Pa (Fm-3m) by r²SCAN → B0 98 GPa; vs lab value: Pa (Pa-I, body-centered tetragonal, I4/mmm): bulk modulus = 118 GPa (298 K, isothermal, Birch-Murnaghan fit, high-pressure X-ray diffraction)